First-principles data

## ReCl4 (Fdd2)
r2SCAN+rVV10 results
calculated E_g^dir: 1.28 eV